The band of the bend of SiH bonded to three Si (mixed with the bend of SiH bonded to Ge and two Si; 2 modes per cell) at the reacting site after the step SiH2Cl2(g) → SiHCl2* + H* (at two bonded surface atoms (bare Ge and bare Ge)) on H/Si(110) (H-capped everywhere but the reacting site) (1.3 nm² cell) was studied in DFT-PBEsol (remark: not checked against measurements; the product may have lower forms), where its infrared intensity (per cell, field normal to the surface) equals 1.3 km/mol.